First-principles data

Compound & Symmetry & System & Method & Remark & Result & experiment \\
\hline
Ca3AuIn3Ge2 & P-62m & (10-10) surface, 6.3 Å film & GGA-PBEsol & - & calculated band gap 0.00 eV & - \\
tetragonal FrNaH$_{2}$(100) surface & P4/nmm & film thickness 9.0 Å & HISS & - & electron affinity 0.80 eV & - \\
monoclinic Nb$_{2}$TaMo$_{3}$W$_{3}$ & Cm & - & PET-OMat-S (machine-learned potential) & - & transverse speed of sound in a polycrystal 2.571 km/s; elastic Debye temperature 336.5 K & - \\
orthorhombic BaTa$_{6}$O$_{16}$ & Amm2 & - & HSE & - & lattice constant a 3.872 Å; lattice constant b 10.29 Å; lattice constant c 15.10 Å & - \\
orthorhombic VIr$_{5}$ & Cmmm & - & GGA-PBEsol & - & density of states within about 0.2 eV of the Fermi level 0.635 states/eV per atom; shear modulus (Hill average) 231.3 GPa; Young's modulus (Hill average) 572.5 GPa; Poisson's ratio (Hill average) 0.237; longitudinal speed of sound in a polycrystal 5.750 km/s; transverse speed of sound in a polycrystal 3.374 km/s & - \\
tetragonal Sc$_{5}$SiS$_{4}$ & I4/m & Ni substitutional on Si ($\mathrm{Ni_{Si}}$), substituted fraction x = 1/4 & MACE-MPA-0 (machine-learned potential) & - & substitution energy 1.07 eV & - \\
hexagonal YCuIn(10-10) surface & P-62m & film thickness 6.4 Å & HSE & - & calculated band gap 0.00 eV & - \\
Pd5HgP & P4/mmm & Au substituting for Hg, 1 in 4 & LDA (VWN) & - & density of states within about 0.4 eV of the Fermi level 0.478 states/eV per atom & - \\
tetragonal Co$_{8}$Au(001) surface & I4/mmm & film thickness 3.5 Å & r²SCAN & - & net magnetic moment 1.73 μB/atom & - \\
tetragonal Ir$_{3}$Zn(100) surface & I4/mmm & film thickness 3.8 Å & HSE & doubtful: it includes the strain energy of another functional's geometry & surface energy 2.35 J/m2 & - \\
orthorhombic La$_{5}$RuSn$_{2}$(010) surface & Pbam & film thickness 18.7 Å & HSE12s & doubtful: it includes the strain energy of another functional's geometry & surface energy 0.85 J/m2 & - \\
hexagonal LuTeH(11-20) surface & P-6m2 & film thickness 5.8 Å & SCAN+rVV10 & - & calculated band gap 1.24 eV & - \\
trigonal CdZn$_{2}$Se$_{2}$Te(11-20) surface & P3m1 & film thickness 8.4 Å & PET-OMAD-S+D3(BJ) (machine-learned potential) & - & surface energy 0.55 J/m2 & - \\
MgZn2O3 & P3m1 & Li substituting for Zn (site 4 of 4), 1 in 16 & rev-vdW-DF2 & doubtful: it includes the strain energy of another functional's geometry & substitution energy 0.55 eV & - \\
tetragonal Ir$_{8}$Cu & I4/mmm & - & PET-MAD-S 1.6 (machine-learned potential) & - & formation energy 0.06 eV/atom & - \\
orthorhombic BaMgH$_{4}$(110) surface & Cmcm & film thickness 3.9 Å & GGA-PBEsol & - & ionization energy 4.66 eV & - \\
tetragonal PtNiAl$_{2}$ & I-4m2 & - & LDA & - & density of states within about 0.4 eV of the Fermi level 0.268 states/eV per atom & - \\
monoclinic MnAu$_{3}$Al$_{2}$ & C2/m & Mo substitutional on Mn ($\mathrm{Mo_{Mn}}$), substituted fraction x = 1/6 & PBEsol+DMFT & not the ground state & largest lasting moment of a d shell in the paramagnet 3.723 μB; largest instantaneous moment of a d shell 3.827 μB & - \\
Ga5AlN6 & Pm & - & N12-SX & - & calculated widest gap near the Fermi level 3.587 eV; calculated gap between filled and empty levels 3.587 eV & - \\
stannite Cu$_{2}$HgSiTe$_{4}$ & - & Bi substitutional on Te ($\mathrm{Bi_{Te}}$), substituted fraction x = 1/16 & r²SCAN & - & substitution energy 1.13 eV & - \\
tetragonal AgCuAl$_{3}$ & I4mm & neutral Ag monovacancy ($\mathrm{V_{Ag}}$), 45-site supercell, all Δμ = 0 relative to the elemental phases & LDA & doubtful: it includes the strain energy of another functional's geometry & formation energy 0.68 eV & - \\
IrCoCu2Al6 & #156 & neutral cobalt-site vacancy, 40-site supercell & LDA & - & density of states within about 0.4 eV of the Fermi level 0.276 states/eV per atom & - \\
double perovskite La$_{2}$ZnTiO$_{6}$(010) surface & - & film thickness 5.6 Å & HSE & - & mean distance to the nearest neighbour 1.984 Å; distance between the film's outermost nuclei 4.772 Å; shortest distance between two atoms 1.818 Å & - \\
tetragonal ScCuOS & P4/nmm & - & r²SCAN & - & volume 13.6 Å³/atom & - \\
tetragonal ZrGa$_{2}$Al & I-4m2 & - & r2SCAN+SOC & - & volume 17.3 Å³/atom & - \\
trigonal Mo$_{2}$Al & P-3m1 & neutral Al monovacancy ($\mathrm{V_{Al}}$), in the aluminum-rich limit, using a cell of 27 atoms & LDA & doubtful: it includes the strain energy of another functional's geometry & formation energy 3.12 eV & - \\
HfSnTe2 & P4mm & - & optB88-vdW & - & volume 26.9 Å³/atom & - \\
Mo$_{4}$Te$_{5}$Se$_{2}$S & - & two-dimensional (2D) nanosheet & LDA & doubtful & electron affinity 4.02 eV & - \\
chalcopyrite CdGeAs2 & I-42d & - & HSE & - & calculated widest gap near the Fermi level 0.439 eV; calculated gap between filled and empty levels 0.439 eV & band gap 0.53 eV \\
KTaO3 & C2/c & (001) surface, 10.5 Å film & HSE & - & calculated band gap 5.27 eV & bulk KTaO3 (Pm-3m): band gap 3.4 eV \\
BaAuZnIn & R3m & Hg substituting for In, 1 in 8 & HSE & - & substitution energy -0.01 eV & - \\
monoclinic Au$_{5}$In(110) surface & P2/m & film thickness 5.7 Å & WC & doubtful: the cells may differ in a second way, such as a distortion that only some of them made, so their differences needn't come from the stated change & work function 4.79 eV & - \\